DFT results

Cu (copper) (Fm-3m, cubic), (110) face, 5.0-Å-thick slab / PBEsol / mean distance to the nearest neighbour: 2.448 Å / distance between the film's outermost nuclei: 3.585 Å / shortest distance between two atoms: 2.448 Å
Ta2NbSi6 (C222), (001) surface, 13.1 Å film / PBEsol / mean distance to the nearest neighbour: 2.573 Å / distance between the film's outermost nuclei: 11.10 Å / shortest distance between two atoms: 2.527 Å
Heusler Ni2MnSn(110) slab (Fm-3m, cubic), 6.3-Å-thick slab / PBEsol / mean distance to the nearest neighbour: 2.512 Å / distance between the film's outermost nuclei: 4.620 Å / shortest distance between two atoms: 2.448 Å
ordered Mg0.5Hg0.5O(11-20) slab (P3m1, trigonal), 6.7-Å-thick slab / PBEsol / mean distance to the nearest neighbour: 1.987 Å / distance between the film's outermost nuclei: 5.680 Å / shortest distance between two atoms: 1.908 Å
Ag2InAlSe4 (I-4), (100) surface, 9.0 Å film / PBEsol / mean distance to the nearest neighbour: 2.435 Å / distance between the film's outermost nuclei: 9.443 Å / shortest distance between two atoms: 2.276 Å
rock-salt NbC (Fm-3m), (001) surface, 11.2 Å film / PBE / mean distance to the nearest neighbour: 2.182 Å / distance between the film's outermost nuclei: 9.059 Å / shortest distance between two atoms: 2.096 Å
ZrMoN2(11-20) slab (P-6m2, hexagonal), 6.0-Å-thick slab / PBE / mean distance to the nearest neighbour: 2.069 Å / distance between the film's outermost nuclei: 4.648 Å / shortest distance between two atoms: 1.988 Å
In2Al3P4As (Imm2), (100) surface, 4.0 Å film / PBEsol / mean distance to the nearest neighbour: 2.355 Å / distance between the film's outermost nuclei: 3.383 Å / shortest distance between two atoms: 2.296 Å
V2N3 (P-3m1), (10-10) surface, 9.6 Å film / PBEsol / mean distance to the nearest neighbour: 1.698 Å / distance between the film's outermost nuclei: 8.306 Å / shortest distance between two atoms: 1.286 Å
HfTiC(010) slab (Cmmm, orthorhombic), 3.8-Å-thick slab / r²SCAN / mean distance to the nearest neighbour: 2.154 Å / distance between the film's outermost nuclei: 2.944 Å / shortest distance between two atoms: 2.124 Å
ordered Sn0.5Ge0.5O2(001) slab (P-421m, tetragonal), 12.2-Å-thick slab / PBEsol / mean distance to the nearest neighbour: 1.933 Å / distance between the film's outermost nuclei: 10.84 Å / shortest distance between two atoms: 1.872 Å
ordered Cd0.5Zn0.5Cl2 (C2/m, monoclinic), sheet, 3L / PBE+D3(BJ) / mean distance to the nearest neighbour: 2.508 Å / height between the outermost atoms: 14.58 Å / mean spacing of the layers: 5.854 Å
FeSi-type RuSi (P213), (001) surface, 7.1 Å film / PBE / mean distance to the nearest neighbour: 2.428 Å / distance between the film's outermost nuclei: 5.476 Å / shortest distance between two atoms: 2.417 Å
TiGeSi(010) slab (Fdd2, orthorhombic), 8.6-Å-thick slab / PBEsol / mean distance to the nearest neighbour: 2.562 Å / distance between the film's outermost nuclei: 6.727 Å / shortest distance between two atoms: 2.537 Å
HfRe2(10-10) slab (P63/mmc, hexagonal), 9.0-Å-thick slab / PBEsol / mean distance to the nearest neighbour: 2.666 Å / distance between the film's outermost nuclei: 7.294 Å / shortest distance between two atoms: 2.496 Å
Si5C (Imm2), (100) surface, 3.5 Å film / PBEsol / mean distance to the nearest neighbour: 1.961 Å / distance between the film's outermost nuclei: 2.693 Å / shortest distance between two atoms: 1.794 Å